Computed values

Formula  Space group  Theory  Remark  Formation enthalpy [eV per atom]
Al2Ti2O7  C2/c  DFT-PBEsol  -  -3.07
Ge2Ga2Te5  P-3m1  DFT-HSE06  doubtful: it includes the strain energy of another functional's geometry  -0.14
Al4 Cu1 Ir3  Pmmm, no. 47  MS-PBEl  doubtful: it includes the strain energy of another functional's geometry  -0.80
Al1 Bi1 F6  R-3, no. 148  SevenNet-0 (machine-learned potential)  -  -2.95
Cd1 In7  Fm-3m, no. 225  DFT-HSE06  doubtful: it includes the strain energy of another functional's geometry  0.01
Fe7 Nb2  Fmmm, no. 69  OFR2  doubtful: it includes the strain energy of another functional's geometry  -0.07
Ag1 Ir4 Pt2 Ru1  R-3m, no. 166  MACE-MPA-0 (machine-learned potential)  -  0.49
Mg1 O6 Sc2 Sn1  R3, no. 146  MS-B86bl  doubtful: it includes the strain energy of another functional's geometry  -2.70